* ClCsI5RbSn2 (No. 26): r2SCAN theoretical density 4.25 g cm⁻³, formation energy ΔEcp relative to the most competing phases 14 meV atom⁻¹, cohesion energy 2.69 eV atom⁻¹
* GeO6SbSc (No. 150): r2SCAN theoretical density 5.77 g cm⁻³, formation energy ΔEcp relative to the most competing phases 49 meV atom⁻¹, cohesion energy 5.33 eV atom⁻¹
* RaTe (No. 225): r2SCAN+rVV10 theoretical density 6.26 g cm⁻³, cohesion energy 4.08 eV atom⁻¹
* AlGdO3 perovskite (No. 62): r2SCAN theoretical density 7.44 g cm⁻³, formation energy ΔEcp relative to the most competing phases -20 meV atom⁻¹, cohesion energy 6.81 eV atom⁻¹; vs experimental value: density 7.44 g/cm³ (perovskite)
* F3Mg3N (No. 221): r2SCAN+rVV10 theoretical density 3.24 g cm⁻³, formation energy ΔEcp relative to the most competing phases -16 meV atom⁻¹, cohesion energy 4.70 eV atom⁻¹; vs experimental value: density 3.18 g/cm³ (cubic, X-ray density, powder X-ray diffraction)
* In3Rh (No. 136): r2SCAN theoretical density 8.37 g cm⁻³, formation energy ΔEcp relative to the most competing phases -47 meV atom⁻¹, cohesion energy 3.55 eV atom⁻¹, DOS at EF 0.19 per eV per atom
* Rh4SrTi6 (No. 129): r2SCAN theoretical density 6.60 g cm⁻³, formation energy ΔEcp relative to the most competing phases 53 meV atom⁻¹, cohesion energy 5.30 eV atom⁻¹, DOS at EF 0.81 per eV per atom
* AgBa2Pt (No. 11): r2SCAN theoretical density 7.27 g cm⁻³, formation energy ΔEcp relative to the most competing phases 19 meV atom⁻¹, cohesion energy 3.74 eV atom⁻¹, DOS at EF 0.61 per eV per atom
* SiGeO4 in the Theta-1 (TON) structure with 0 CF2 groups at bridging sites: r2SCAN-D4 theoretical density 2.66 g cm⁻³
* BeCl6Cs2Mg (No. 164): r2SCAN theoretical density 3.16 g cm⁻³, formation energy ΔEcp relative to the most competing phases 110 meV atom⁻¹, cohesion energy 3.49 eV atom⁻¹
* CrMn3NiSb4 (Pm): r2SCAN theoretical density 6.96 g cm⁻³, formation energy ΔEcp relative to the most competing phases 78 meV atom⁻¹, cohesion energy 3.30 eV atom⁻¹, DOS at EF 0.33 per eV per atom
* BBr2TlZr2 (No. 164): r2SCAN theoretical density 6.62 g cm⁻³, cohesion energy 4.79 eV atom⁻¹, DOS at EF 0.373 per eV per atom
* tetragonal PSn: r2SCAN+rVV10 theoretical density 5.63 g cm⁻³, cohesion energy 3.55 eV atom⁻¹, DOS at EF 0.24 per eV per atom; vs experimental value: density 5.68 g/cm³ (GeP type, tetragonal, high-pressure phase quenched to ambient, powder X-ray diffraction)
* CdO4Sb2 (No. 10): r2SCAN+D4 theoretical density 6.19 g cm⁻³, formation energy ΔEcp relative to the most competing phases 16 meV atom⁻¹
* BiRhS (No. 198): r2SCAN+rVV10 theoretical density 9.79 g cm⁻³, formation energy ΔEcp relative to the most competing phases -77 meV atom⁻¹, cohesion energy 4.34 eV atom⁻¹; vs experimental value: density 9.88 g/cm³ (pyrite-type derivative, 298 K, X-ray density)
* orthorhombic GePd: r2SCAN+rVV10 theoretical density 9.32 g cm⁻³, formation energy ΔEcp relative to the most competing phases -31 meV atom⁻¹, cohesion energy 4.69 eV atom⁻¹, DOS at EF 0.26 per eV per atom
* AlCu6Ga (No. 225): r2SCAN theoretical density 8.21 g cm⁻³, formation energy ΔEcp relative to the most competing phases 14 meV atom⁻¹, cohesion energy 3.86 eV atom⁻¹, DOS at EF 0.29 per eV per atom
* Ni2SbSnZr2 (No. 115): r2SCAN theoretical density 7.86 g cm⁻³, formation energy ΔEcp relative to the most competing phases -3 meV atom⁻¹, cohesion energy 5.16 eV atom⁻¹, DOS at EF 0.39 per eV per atom
* InLa2O6Sc (No. 146): r2SCAN theoretical density 6.42 g cm⁻³, cohesion energy 6.42 eV atom⁻¹
* Pd2Ga (Pnma): r2SCAN theoretical density 10.71 g cm⁻³, formation energy ΔEcp relative to the most competing phases -35 meV atom⁻¹, cohesion energy 4.32 eV atom⁻¹, DOS at EF 0.40 per eV per atom
* Na2O2Sr (No. 164): r2SCAN theoretical density 3.66 g cm⁻³, formation energy ΔEcp relative to the most competing phases 16 meV atom⁻¹, cohesion energy 3.91 eV atom⁻¹
* calcite-type AlBO3: r2SCAN theoretical density 3.61 g cm⁻³, formation energy ΔEcp relative to the most competing phases 2 meV atom⁻¹, cohesion energy 6.60 eV atom⁻¹
* LuMo6Se8 (No. 148): r2SCAN theoretical density 7.52 g cm⁻³, cohesion energy 4.69 eV atom⁻¹, DOS at EF 0.487 per eV per atom
* O2Sn (No. 62): r2SCAN theoretical density 6.34 g cm⁻³, formation energy ΔEcp relative to the most competing phases 100 meV atom⁻¹, cohesion energy 4.75 eV atom⁻¹; vs experimental value: O2Sn (P42/mnm): cohesive energy 330 kcal/mol (atomization energy per formula unit); O2Sn (tetragonal, P42/mnm): density 6950 kg/m³ (293 K)
* Ga2La2Mg (No. 127): PBEsol theoretical density 5.66 g cm⁻³, DOS at EF 1.29 per eV per atom
* Ce2BiN2 (I4/mmm): r2SCAN+rVV10 theoretical density 8.07 g cm⁻³, cohesion energy 5.67 eV atom⁻¹, DOS at EF 0.216 per eV per atom
* Ac2Bi2ORb2 (No. 139): r2SCAN+rVV10 theoretical density 6.64 g cm⁻³, cohesion energy 3.94 eV atom⁻¹, DOS at EF 0.054 per eV per atom
* Lu3Pd8Zr4 (No. 139): r2SCAN theoretical density 10.18 g cm⁻³, formation energy ΔEcp relative to the most competing phases 27 meV atom⁻¹, cohesion energy 5.36 eV atom⁻¹, DOS at EF 0.55 per eV per atom
* CdF6Pb2 (No. 15): r2SCAN theoretical density 7.20 g cm⁻³, formation energy ΔEcp relative to the most competing phases 16 meV atom⁻¹, cohesion energy 3.85 eV atom⁻¹
* N2S2Tb2Ti (No. 64): r2SCAN theoretical density 6.75 g cm⁻³, formation energy ΔEcp relative to the most competing phases 13 meV atom⁻¹
* C4Hf5Hg3 (No. 164): r2SCAN+rVV10 theoretical density 13.73 g cm⁻³, formation energy ΔEcp relative to the most competing phases -4 meV atom⁻¹, cohesion energy 6.35 eV atom⁻¹, DOS at EF 0.21 per eV per atom
* KLuS2 (R-3m): r2SCAN theoretical density 4.66 g cm⁻³, formation energy ΔEcp relative to the most competing phases -187 meV atom⁻¹, cohesion energy 4.90 eV atom⁻¹